Calculated properties

Compound, Space group, Case, Method, Work function [eV]
InGaTe2, R-3m, "(11-20) surface, 8.5 Å film", PBE, 4.51
LiC6, P6/mmm, "(10-10) surface, 14.9 Å film", PBEsol, 5.55
LaNiSi(1 1 0), I4_1md, slab thickness = 4.4 Å, PW91, 2.63
CoFe, -, "(100) thin film, approximately 8 Å thick", r2SCAN, 3.77